First-principles data

| formula | space group | case | method | remark | result |
|---|---|---|---|---|---|
| t-ZrO2 (110) slab in vacuum (P42/nmc, 8 cation layers) | - | indexed on a 3.6 × 3.6 × 5.2 Å cell, bare | HSE06 on r2SCAN+rVV10 geometries | not checked against measurements; it may have no barrier to the lower form; only metastable; the k-mesh can miss a band edge | EA (bulk band edge, mean of both faces) 3.18 eV |
| Al2O3 | R-3c | corundum-type structure, in biaxial tension in (0001), equal strains in the plane, free along its normal | HSE06 on r2SCAN geometries | not checked against measurements; in r2SCAN an instability sets in before the peak | biaxial σ_ideal (est. at r2SCAN peak strain) 55.5 GPa |
| clean a-InGaZnO4 slab | - | Cl atom (bonded to Zr, and to In of the surface) of intact adsorbed ZrCl4, coverage 0.86 per nm² | r2SCAN ΔSCF on r2SCAN+rVV10 geometries | its lab check passed, but had no case like this; one small patch, and a learned potential made the glass | chlorine 2p3/2 ionisation energy referred to the adsorbate-free surface's vacuum level after calibration against a single measured line 204.75 eV |
| bare Cu(111) | - | butanoic acid adsorbed, 0.88 nm² cell | transition-state theory on r2SCAN+rVV10 | - | activation energy for molecular desorption from the Arrhenius equation at 250 °C 0.74 eV; log10 of the prefactor of molecular desorption in s⁻¹ at 250 °C 16.8; log10 of the molecular desorption rate constant in s⁻¹ at 150 °C 7.9; log10 of the molecular desorption rate constant in s⁻¹ at 250 °C 9.7; log10 of the molecular desorption rate constant in s⁻¹ at 350 °C 10.8; log10 of the molecular desorption rate constant in s⁻¹ at 450 °C 11.6 |
| amorphous Si3N4 with 4.3 NH2 and 4.3 NH per nm² | - | reaction [C2H3O2]* + Ti(NMe2)4 → NMe2* + [C2H3O2]Ti(NMe2)3 (Ti(NMe2)4 = tetrakis(dimethylamido)titanium) at a full inhibitor layer of acetic acid (bound by AcOH + NH2* → C2H3O2* + NH3; 4.3 per nm²), less one molecule per cell,, 1.16 nm² cell | optB88-vdW//r2SCAN+rVV10 | not checked against measurements; its edge-sharing tetrahedra may be unusually reactive; one patch of a glass that a learned potential made; the slab has a lower form | E_TS − E(separated reactants) 1.74 eV; activation barrier relative to the adsorbed state 2.82 eV; reaction energy from the separated reactants to the adsorbed products -1.37 eV; ΔE, separated reactants → separated products -0.71 eV |
| amorphous HfO2 with 6.7 OH per nm² | - | reaction O-H* + Hf(NMe2)4 → O-Hf(NMe2)3* + HNMe2 (Hf(NMe2)4 = tetrakis(dimethylamido)hafnium) at a full inhibitor layer of methanethiol (bound by MeSH + OH* → CH3S* + H2O; 3.3 per nm²), 1.19 nm² cell, gas at 10 Pa | transition-state theory on r2SCAN+rVV10 | not checked against measurements; from a constrained structure, not a true saddle; one patch of a glass that a learned potential made; with estimated vibrations | log10 of the backward rate constant (s⁻¹) at 250 °C 12.0; base-10 logarithm of the reactive sticking coefficient, 250 °C 0.0 |
| wurtzite-structure AlN containing 8.33 at.% magnesium and 8.33 at.% zirconium relative to total cations | - | (0001) film at +2% biaxial strain, one quasi-random Al40Mg4Zr4N48 cell | r2SCAN+rVV10 | not checked against measurements | a 3.238 Å; lattice constant c 4.922 Å |
| the reaction CCHCC* → CHC* + C2* on W(110) | - | - | r2SCAN+rVV10//rev-vdW-DF2 | the same calculation in rev-vdW-DF2 missed its lab check | activation energy (E_a) relative to the adsorbed reactant state 0.16 eV |
| NH3(ads) → NH2(ads) + H(ads) on Mo(110) at a (CH3)3CN precoverage of 1.7 nm⁻² | - | 1.75 nm² cell | RPBE//rev-vdW-DF2 | not checked against measurements | surface reaction energy ΔE, each adsorbate in its own cell -0.74 eV |
| metathesis reaction TiI4 + Al(CH3)3 → Ti(CH3)I3 + Al(CH3)2I in the gas phase | - | - | PBE0-D3(BJ) on a saddle from the learned potential OrbMol-v2 | not checked against measurements; DFT didn't confirm this saddle | electronic energy of the transition structure in step 2 of the 2-step singlet mechanism referenced to the isolated reactants -41.1 kJ mol⁻¹ |
| Si(111) whose top-layer Si atoms each carry one H | - | etch step (*Si)GeHCl2 → *SiCl + GeHCl(g) (GeHCl leaving), 1.15 nm² cell | ωB97M-V//r2SCAN+rVV10 | r2SCAN+rVV10 missed its lab check on barriers | activation energy E_a 1.40 eV; reverse activation energy from an intermediate 0.66 eV; overall barrier height with desorption, max(E_j − E_i) for state j after state i 1.40 eV |
| Al(CH3)2Cl* → Al(CH3)Cl* + CH3* on acac-precovered, Al-terminated θ-CuAl2(001) (2.2 acac/nm²) | - | 1.83 nm² cell, acac: acetylacetonate | r2SCAN+rVV10//rev-vdW-DF2 | the same calculation in rev-vdW-DF2 missed its lab check on clean surfaces' barriers; the layer has a lower arrangement that the search missed; the surface itself rearranges; any barrier to entering the layer is left out | saddle-point energy with respect to the gaseous reactant -0.80 eV |
| F_O in amorphous In-Ga-Zn-O (In:Ga:Zn = 3:2:1) | - | charge +1, as a fluoride ion, with F bonded to In at 2.13 Å, In at 2.21 Å | r²SCAN | a learned potential made the glass | highest harmonic frequency from a partial Hessian of the defect atoms only 402 cm-1; atoms-in-molecules (AIM) charge on that fluorine atom -0.80 e |
| O vacancy near the interface, SiO2 on Si3N4 | - | 0.2 Å into the amorphous SiO2 from interface 2, at a site bonded to 2 Si | HSE06 | one site in one model; a metastable level; the defect moves or rebonds away from this site; this method missed its lab check; includes rebonding | mass-weighted distortion ΔQ (+2/+1) 14.2 amu^½ Å |
| CH2C(C)CH adsorbed on Ru(10-11) | - | - | RPBE//rev-vdW-DF2 | the same calculation in rev-vdW-DF2 missed its lab check | ΔE_form (ref. CH4(g) and H2(g)) 4.76 eV |
| dissociative electron capture by gaseous WOCl4(AsH3) to give WOCl3(AsH3) + Cl⁻ | - | - | B2GP-PLYP-D3(BJ)//ωB97X-D3(BJ) | not checked against measurements | thermodynamic energy threshold E_thr at 0 K -0.83 eV |